Computed values

PET-MAD-S 1.6 (machine-learned potential) gives Pb₃Si₃Sb₈ in Pm, #6 a lowest optical phonon at the zone centre (negative if imaginary) of -25.89 cm⁻¹.
SevenNet-0 (machine-learned potential) predicts that lithium bismuthate in R3̄c, #167 has a lowest optical phonon at the zone centre (negative if imaginary) of -166.3 cm⁻¹.
GGA-PBEsol gives vacancy-ordered double perovskite cesium hexaiodohafnate a lowest optical phonon at the zone centre (negative if imaginary) of 14.46 cm⁻¹, a mean electronic relative permittivity of 4.498, a long-wavelength refractive index (mean over directions) of 2.121 and a birefringence (extraordinary less ordinary index) of 0.000.
PET-MAD-S 1.6 (machine-learned potential) predicts that WGe2 in I4/mmm (at 3 GPa) has a lowest optical phonon at the zone centre (negative if imaginary) of 174.8 cm⁻¹.
vdW-DF2 gives tellurium-I (biaxial ε∥ = -2.25%, (0001) plane) (remark: doubtful: it relaxed to a cell whose proportions differ from the given one's by over 8%) a lowest optical phonon at the zone centre (negative if imaginary) of 82.99 cm⁻¹.
MACE-MPA-0 (machine-learned potential) predicts that α-W2C in P-3m1 has a lowest optical phonon at the zone centre (negative if imaginary) of 81.02 cm⁻¹.
PBE+D3 predicts that HgCdSeTe in Pmm2, #25 (at the lattice parameters of HgZnSeTe) has a lowest optical phonon at the zone centre (negative if imaginary) of -28.09 cm⁻¹.
GGA-PBEsol predicts that theta-aluminium oxide (biaxial ε∥ = +3%, (001) plane) has a lowest optical phonon at the zone centre (negative if imaginary) of 185.7 cm⁻¹.
r2SCAN meta-GGA gives γ′-AlPt₃ a lowest optical phonon at the zone centre (negative if imaginary) of 99.34 cm⁻¹.
MACE-MPA-0 (machine-learned potential) predicts that ZrNb₃O₈ in Pmm2, #25 has a lowest optical phonon at the zone centre (negative if imaginary) of -25.91 cm⁻¹.
GGA-PBEsol gives tetrataenite (NiFe) a lowest optical phonon at the zone centre (negative if imaginary) of 212.0 cm⁻¹.
PET-MAD-S 1.6 (machine-learned potential) predicts that CaMg₂Bi₂ in P3̄m1, #164 (under uniaxial strain of +3% in the [0001] direction, other dimensions fixed) has a lowest optical phonon at the zone centre (negative if imaginary) of 55.84 cm⁻¹.
GGA-PBE gives NaMgSb in P4/nmm, #129 (biaxial ε∥ = -3.6%, (001) plane) a lowest optical phonon at the zone centre (negative if imaginary) of 75.32 cm⁻¹.
PET-OMat-S (machine-learned potential) predicts that Cd₅MgS₅Se in P31m, #157 has a lowest optical phonon at the zone centre (negative if imaginary) of 45.10 cm⁻¹.
GGA-PBEsol gives LiPbAs in P4₂/mmc, #131 a lowest optical phonon at the zone centre (negative if imaginary) of -137.9 cm⁻¹.
GGA-PBEsol gives LaAg₂ in P6/mmm, #191 (at the lattice parameters of LaCu₂) a lowest optical phonon at the zone centre (negative if imaginary) of 17.35 cm⁻¹.
GGA-PBE gives Ag₂CuSn in Fm3̄m, #225 a lowest optical phonon at the zone centre (negative if imaginary) of 79.31 cm⁻¹.
SevenNet-l3i5 (machine-learned potential) predicts that RbSbP2 in Fd-3m has a lowest optical phonon at the zone centre (negative if imaginary) of -126.1 cm⁻¹.
GGA-PBE gives hcp copper in P6₃/mmc, #194 (biaxial ε∥ = +3%, (112̄0) plane) a lowest optical phonon at the zone centre (negative if imaginary) of 78.40 cm⁻¹.
PET-OMAD-S (machine-learned potential) predicts that WSO₆ in P4/mmm, #123 has a lowest optical phonon at the zone centre (negative if imaginary) of -710.5 cm⁻¹.
PW91 gives NBT in P4mm, #99 (remark: doubtful: it relaxed to a cell whose proportions differ from the given one's by over 8%) a lowest optical phonon at the zone centre (negative if imaginary) of 71.98 cm⁻¹.
GGA-PBE predicts that elpasolite caesium lithium yttrium chloride (-2.4% strain applied along the [001] axis) has a lowest optical phonon at the zone centre (negative if imaginary) of 35.89 cm⁻¹, a mean electronic relative permittivity of 2.884, a long-wavelength refractive index (mean over directions) of 1.698 and a birefringence (extraordinary less ordinary index) of -0.001. In the lab, unstrained Cs2LiYCl6 (Fm-3m) shows a refractive index of 1.81 (at 305 nm).
GGA-PBEsol gives rock salt yttrium monoselenide (-3% biaxial strain in (001), no Poisson relaxation) a lowest optical phonon at the zone centre (negative if imaginary) of 209.1 cm⁻¹.
SevenNet-l3i5 (machine-learned potential) gives La2ScAlO6 in P4/mmm a lowest optical phonon at the zone centre (negative if imaginary) of -98.26 cm⁻¹.
SevenNet-l3i5 (machine-learned potential) gives Au2CuGe3 in P-3m1 a lowest optical phonon at the zone centre (negative if imaginary) of 21.54 cm⁻¹.
MACE-MPA-0 (machine-learned potential) gives aluminum orthoniobate in P4̄m2, #115 a lowest optical phonon at the zone centre (negative if imaginary) of 31.60 cm⁻¹.
SevenNet-l3i5 (machine-learned potential) predicts that NbFe₃ in Fm3̄m, #225 (at the lattice parameters of NbW₃) has a lowest optical phonon at the zone centre (negative if imaginary) of -66.31 cm⁻¹.
PET-OMAD-S (machine-learned potential) gives TaSbO₅ in Pm, #6 a lowest optical phonon at the zone centre (negative if imaginary) of 61.46 cm⁻¹.
GGA-PBEsol predicts that a sheet of SbInSe2Te has a lowest optical phonon at the zone centre (negative if imaginary) of 26.32 cm⁻¹.
PET-MAD-S 1.6 (machine-learned potential) gives CuIn2 in P-3m1 (at 1 GPa) a lowest optical phonon at the zone centre (negative if imaginary) of 62.88 cm⁻¹.
SevenNet-0 (machine-learned potential) gives ZnZr2 in I4/mmm (on the lattice of AuZr2) a lowest optical phonon at the zone centre (negative if imaginary) of 127.4 cm⁻¹.
SevenNet-l3i5 (machine-learned potential) gives Pt₃Ga₂Sn₂ in Cm, #8 a lowest optical phonon at the zone centre (negative if imaginary) of 49.74 cm⁻¹.